At the HSE06 level, the (010) facet of Ca5MgS6 (space group #12) (17.7 Å thick film) shows a theoretical energy gap of 3.4 eV.